According to WC, SrHOBr (P63mc) has a Debye characteristic temperature from elastic data of 231.7 K. At the PBEsol level, the (11-20) surface plane of Mn2Fe4Ni (R-3m) (6.0 Å slab) (remark: doubtful) shows a mean density of states in a window of roughly ±0.2 eV centred on EF of 1.381 states/eV per atom, a near-EF spin polarization of 2.51 % and a maximum site-projected spin moment of 3.107 μ_B. At the RPA@PBEsol level, V3CrPt4 (I4/mmm) (remark: doubtful: it includes the strain energy of another functional's geometry) shows a formation energy of -0.51 eV/atom. At the HSE06 level, the (100) surface plane of BaY2NiO5 (Immm) (5.6 Å slab) (remark: not the ground state; doubtful: two programs disagree under PBEsol) shows a maximum site-projected spin moment of 1.706 μ_B. According to r²SCAN, the (10-11) surface plane of Mn3Ge (P63/mmc) (12.0 Å slab) has a net spin moment of 2.79 μB per atom. At the SevenNet-l3i5 (machine-learned potential) level, the (10-10) surface plane of IrGa2 (P-62m) (12.3 Å slab) shows a surface energy of 0.86 J m-2. At the optB88-vdW level, the (100) surface of V4WRu (Cmmm) (6.3 Å film) (remark: doubtful: it includes the strain energy of another functional's geometry) shows a surface energy of 3.07 J m-2. According to HISS, Ti6V6MnCu2 (Fmmm) has a theoretical energy gap of 0.00 eV. According to TPSS, V2FeS4 (C2/m) has a mean density of states in a window of roughly ±0.4 eV centred on EF of 0.752 states/eV per atom, a near-EF spin polarization of -5.99 % and a maximum site-projected spin moment of 2.346 μ_B. At the PBEsol+D3 level, the neutral bromine vacancy (VBr) (4-fold site) in CsSn2Br5 (Fmmm) (32-atom host supercell) (remark: doubtful) shows a net magnetic moment of the simulation cell (spin only) of 0.322 μ_B and a maximum site-projected spin moment of 0.136 μ_B. According to LDA, YFeGe (I4/mmm) (remark: doubtful: it includes the strain energy of another functional's geometry) has a formation energy of -0.65 eV/atom. At the MACE-MPA-0 (machine-learned potential) level, arsenic incorporated on the indium sublattice (AsIn) in L12 Ag3In (1 in every 8 substituted) shows a substitution energy of 0.51 eV.